First-principles data

| Crystal | Space group | Case | Method | Transition level above valence band (0/-1) [eV] | Transition level below conduction band (0/-1) [eV] |
|---|---|---|---|---|---|
| Al2MgSiN4 | I-42m | nitrogen vacancy | DD-RSH-CAM | 5.14 | 0.36 |